Computed values

Within PET-MAD-S 1.6 (machine-learned potential), PtGeSb(010) surface (space group P2$_{1}$/c) (6.4 Å thick) is found to have a surface energy of 0.98 J m-2.